We ran r2SCAN on KVBr₄Cl₂ in I-4m2, tetragonal (remark: doubtful: the cell and its end members may not have kept one structure) and found that its energy of mixing ΔE_mix (reference states: KVCl₆ and KVBr₆, both in space group F-43m) is -5.616 meV atom⁻¹.